Computed values

When NiSi2 (space group Fm-3m, cubic) (shear strain of +4.5% between the [110] and [001] directions) is calculated with LDA (remark: without LO-TO splitting), the highest phonon wavenumber at q = 0 (without LO–TO splitting) is 352 cm-1. When CaIrRh (space group Imma, orthorhombic) is calculated with PBEsol (remark: without LO-TO splitting), the highest phonon wavenumber at q = 0 (without LO–TO splitting) is 252 cm-1.